First-principles data

crystal & case & method & result \\
\hline
the transition state of the gas-phase silylation Ti(N(CH3)2)2Cl2 + Si2H6 → Ti(N(CH3)2)(SiH3)Cl2 + SiH3N(CH3)2 & singlet path & ωB97X-D3(BJ) & length of the Ti-N bond being cleaved 2.11 angstrom; Mayer bond order of the breaking Ti–N bond 0.49; r_Si–Si (bond being broken) 2.46 angstrom; Si-Si Mayer bond order (breaking bond) 0.66; d(Ti–Si) of the forming bond 2.85 angstrom; MBO of the forming Ti–Si bond 0.41 \\
the transition state of the gas-phase protolysis Ti(N(CH3)2)3Cp + HI → Ti(N(CH3)2)2CpI + HN(CH3)2 & singlet path, step 2 of 2 & ωB97X-D3(BJ) & r_Ti–N (bond cleaved in the reaction) 2.99 angstrom; Mayer bond order of the reaction's scissile Ti–N bond 0.13; r_H–I (bond cleaved in the reaction) 2.54 angstrom; Mayer bond order of the reaction's scissile H–I bond 0.07; Ti-I bond distance (bond that forms during the reaction) 2.78 angstrom; Mayer bond order of the Ti–I bond formed in the reaction 0.86 \\
the second transition state in the aqueous cleavage of the Ti-N bond of TiF3-NHTi(OH)3 (a cluster model of the oxidised surface of a nitride of Ti) by H2O2 (keeping its O-O bond) & 3 further explicit waters, etchant at 1 mol/L, a path on which the metal first binds the new group; at this point: H transfer & B3LYP-D4/C-PCM & r(Ti–N_leaving) 2.191 angstrom; abs(ν_imag) 400 cm⁻¹ \\